According to DFT-HSE06, S substituting for O adjacent to Si substituting for Hf in monoclinic hafnia (charge +1, spin 1/2, on the O site with 4 Hf at a mean 2.20 Å, about C1 symmetry, nucleus: O with 3 Hf at 2.04 to 2.18 Å, 2.74 Å from the atom with the most spin) (remark: this charge is never the stable one) has a net p spin on the atom (in its PAW sphere) of 0.008 electrons.
At the DFT-HSE06 level, Al substituting for Zr adjacent to F substituting for O in m-zirconium dioxide (charge +1, spin 1/2, on the O site with 3 Zr at a mean 2.09 Å, about C1 symmetry, nucleus: O with 3 Zr at 2.13 to 2.24 Å and 1 O at 2.38 Å, with the most spin) (remark: a lower, rearranged state exists) shows a net p spin on the atom (in its PAW sphere) of 0.596 electrons.
According to DFT-HSE06, Pt substituting for Al in sapphire (aluminum oxide) (charge -2, spin 1/2, about C1 symmetry, nucleus: O with 3 Al at 1.81 to 1.84 Å and 1 Pt at 2.01 Å, 2.01 Å from the atom with the most spin) (remark: this charge is never the stable one) has a net p spin on the atom (in its PAW sphere) of 0.026 electrons.